DFT results

When Ti2GeSi3 (space group P2/c, #13) (+3% (001) biaxial strain, out-of-plane dimension fixed) is calculated with PBE, the density of states within about 0.4 eV of the Fermi level is 0.383 states/eV per atom.
We ran PBE on TiCo6Ge3Si3 (space group P6mm, #183) and found that its density of states within about 0.4 eV of the Fermi level is 0.686 states/eV per atom and its largest spin moment on one atom is 0.006 μB.
When Pd4GeSi (space group C2/m) (on the lattice of Ni4GeSi) is calculated with PBE, the density of states within about 0.4 eV of the Fermi level is 0.321 states/eV per atom.
When niobium palladium phosphide (Nb4Pd3P8) (space group P-4m2, #115) is calculated with PBE, the density of states within about 0.4 eV of the Fermi level is 0.417 states/eV per atom.
We ran PBEsol on tungsten titanium tantalum oxide (W2TiTaO8) (space group Cm, #8) (in the W2TiVO8 lattice) (remark: doubtful: it relaxed to a cell whose proportions differ from the given one's by over 8%) and found that its density of states within about 0.4 eV of the Fermi level is 0.172 states/eV per atom.
When titanium tungsten aluminum carbide (TiWAlC) (space group P-6m2, #187) (P-6m2 ordered phase, 0% dissimilar pairs) is calculated with LDA, the density of states within about 0.4 eV of the Fermi level is 0.416 states/eV per atom and the energy relative to the P-3m1 order is 18.57 meV/atom.
When tantalum vanadium silicide (TaVSi4) (space group P2, #3) (+2% (100) biaxial strain, out-of-plane dimension fixed) is calculated with r2SCAN, the density of states within about 0.4 eV of the Fermi level is 0.376 states/eV per atom.
When monoclinic tungsten dioxide (in the HfO2 lattice) is calculated with LDA, the density of states within about 0.4 eV of the Fermi level is 0.706 states/eV per atom.